Computed values

## hexagonal divanadium nitride
linear response in r2SCAN results
electron-phonon coupling constant λ (r2SCAN): 0.45

## La3Rh4Zn4 [Immm]
linear response in r2SCAN results
electron-phonon coupling constant λ (r2SCAN): 0.62